Calculated properties

| Crystal | Space group | System | Theory | Remark | RPA mean reaction energy for full H$_{2}$ release [eV per molecule] |
|---|---|---|---|---|---|
| MgNi$_{2}$H$_{3}$ | #64 | reaction: emptying_H2 | the RPA on a reaction (on r²SCAN's orbitals, with some energies from r²SCAN) | with the correction of another form of a product | 0.13 |
| Na$_{2}$NiH$_{6}$ | #225 | reaction: emptying_H2 | the RPA on a reaction (on r²SCAN's orbitals) | - | 0.50 |